First-principles data

compound & system & functional & result \\
\hline
first transition state (TS1) along the pathway by which HF breaks the Si–O bond of Si(OH)3-OSi(OH)3 (a cluster representing SiO2) in water & 6 further explicit waters, etchant at 1 mol/L, associative path; at this point: Si-F forms & ωB97M-V/SMD//B3LYP-D4 & Wiberg index of the scissile Si–O bond to the leaving group 0.71; q_IAO(central Si) 1.92 e; IAO-derived partial atomic charge on the O being displaced -1.02 e; Si-F WBO (bond being formed) 0.21 \\
intermediate in the aqueous cleavage of the Si-O bond of Si(OH)3-OPO(OH)2 (a cluster model of phosphosilicate glass) by HF2⁻ with NH4⁺ & 3 further explicit waters, etchant at 1 mol/L, its parts already together, associative path; at this point: adduct & ωB97M-V/SMD//B3LYP-D4 & Wiberg index of the scissile Si–O bond to the leaving group 0.49; q_IAO(central Si) 1.93 e; IAO-derived partial atomic charge on the O being displaced -0.99 e; Wiberg bond index of the newly formed Si–F bond 0.50 \\
the first intermediate in the aqueous cleavage of the Si-O bond of SiF3-OTi(OH)3 (a cluster model of a silicate of Ti) by F⁻ & 3 further explicit waters, etchant at 1 mol/L, associative path; at this point: adduct & ωB97M-V/SMD//B3LYP-D4 & Wiberg index of the scissile Si–O bond to the leaving group 0.72; q_IAO(central Si) 2.04 e; IAO-derived partial atomic charge on the O being displaced -0.91 e \\
third transition state in the aqueous cleavage of the Si-O bond of Si(CH3)(OH)2-OSiH3 (a cluster model of a low-k organosilicate) by H2O2 (keeping its O-O bond) & 3 further explicit waters, etchant at 1 mol/L, associative path; at this point: Si-O breaks & ωB97M-V/SMD//B3LYP-D4 & Wiberg index of the scissile Si–O bond to the leaving group 0.17; q_IAO(central Si) 1.80 e; IAO-derived partial atomic charge on the O being displaced -0.88 e \\